When ordered Zr0.5Ti0.5O2 (space group Cm) is calculated with AM05 (remark: doubtful: it includes the strain energy of another functional's geometry), the excess enthalpy over a mechanical mixture of C2/m TiO2 and C2/m ZrO2 is 27.43 meV atom⁻¹.